First-principles data

| Formula | Space group | Functional | net magnetic moment μ [μB per atom] |
|---|---|---|---|
| FePd4Pt4 | C2/m | DFT-HSE06 | 0.8 |